With PBEsol on r²SCAN geometries, we obtain for the recoil ejection of HfCl3 from the surface of chlorinated monoclinic HfO2(-111) with 2.3 terminal and 6.9 bridging Cl per nm² (HfCl3 incl. shared ligands, outward surface-normal kick, 4 Hf-O, 5 Cl-Hf surface bonds, Hf 2.16 Å below the top atom, 1.31 nm² cell, 0 K) (remark: not checked against measurements) a frozen-atom removal energy (to take neutral HfCl3 far away with every atom frozen) of 14.93 eV.